bare Mo(110) surface, F atom (bonded to Hf, and to Mo of the surface; one of 3 alike) of intact adsorbed HfF4, 0.89 nm⁻² coverage by r2SCAN ΔSCF on r2SCAN+rVV10 geometries (remark: its lab check passed, but had no case like this) -> binding energy E_b of the fluorine 1s level with respect to the Fermi energy after calibration to one experimental line 684.77 eV
clean Si(100)-p(2×2) surface with asymmetric dimers, F atom (in BF2; bonded to B; one of 2 alike) of reacted BF3 (split into BF2 (on Si) and F (on Si)), 0.85 nm⁻² coverage by PBEsol ΔSCF on r2SCAN+rVV10 geometries (remark: its lab check passed, but had no case like this; other products may be lower) -> F 1s core-electron binding energy (CEBE) from the adsorbate-free substrate's vacuum level on a scale anchored to one measured line 691.84 eV
α-cristobalite SiO2(101) with 4.9 Si-CH3 per nm², F atom (in C4F6; bonded to C; F-C 1.37 Å; one of 3 alike) of reacted hexafluorobutadiene (turned into C5H3F6 (with CH3 from the slab, on Si)), coverage 0.61 per nm² by HSE06 ΔSCF on r2SCAN+rVV10 geometries (remark: its lab check passed, but had no case like this; other products may be lower) -> F 1s core-electron binding energy (CEBE) from the adsorbate-free substrate's vacuum level on a scale anchored to one measured line 692.05 eV
hydroxylated α-Al2O3(0001), with 15.3 bridging OH per nm², F atom (in F5Mo; bonded to Mo) of the adsorbed product of the step O-H* + MoF6 → O-MoF5* + HF, coverage 0.73 per nm² by PBEsol ΔSCF on r2SCAN+rVV10 geometries (remark: its lab check passed, but had no case like this; the product may have lower forms; less sure, as electrons probably drifted into a level that the hole pulls down; a charge-transfer final state, so the main line may lie higher) -> F 1s core-electron binding energy (CEBE) from the adsorbate-free substrate's vacuum level on a scale anchored to one measured line 688.65 eV
fluorinated (-111) facet of m-HfO2 (θ_F = 18.3 nm⁻²), surface F atom (bonded to 3 Hf; 1.4 Å below the surface's top heavy atom; one of 3 alike) by PBEsol ΔSCF on r2SCAN+rVV10 geometries (remark: its lab check passed, but had no case like this; the surface is metastable, as it has a lower form) -> F 1s ionization potential (IP, relative to vacuum, aligned to one experimental line) 693.67 eV
Ru(0001), with a quarter layer of O in hcp hollows (2×2), F atom (bonded to 2 Ru of the surface) of reacted SF6 (split into F3S (with no bond to the surface) and 3 × F (on Ru)), coverage 0.99 per nm² by r2SCAN ΔSCF on r2SCAN+rVV10 geometries (remark: its lab check passed, but had no case like this; other products may be lower) -> binding energy E_b of the fluorine 1s level with respect to the Fermi energy after calibration to one experimental line 682.92 eV